DFT results

Mg<sub>2</sub>GeO<sub>4</sub> [#164]
functional: LDA
E<sub>form</sub>: -2.71 eV per atom

IrAsTe [#198]
functional: LDA
E<sub>form</sub>: -0.37 eV per atom

Rb<sub>3</sub>Sc<sub>3</sub>TeSe<sub>5</sub> [#8]
functional: PET-MAD-S 1.6 (machine-learned potential)
E<sub>form</sub>: -1.80 eV per atom

NbNi<sub>2</sub>Al [#194]
functional: HSE06
remark: doubtful: it includes the strain energy of another functional's geometry
E<sub>form</sub>: -0.46 eV per atom

NbW<sub>2</sub>CN<sub>2</sub> [#38]
functional: rMS-RPBEl
remark: doubtful: it includes the strain energy of another functional's geometry
E<sub>form</sub>: -0.25 eV per atom

MgGa<sub>4</sub>P<sub>4</sub>S [#160]
functional: r²SCAN
E<sub>form</sub>: -0.71 eV per atom

TaMo<sub>3</sub>Ru<sub>4</sub>Au<sub>4</sub> [#44]
functional: r²SCAN+SOC
remark: doubtful: it includes the strain energy of another functional's geometry
E<sub>form</sub>: 0.11 eV per atom

VWIr<sub>2</sub> [#65]
functional: LDA
E<sub>form</sub>: -0.39 eV per atom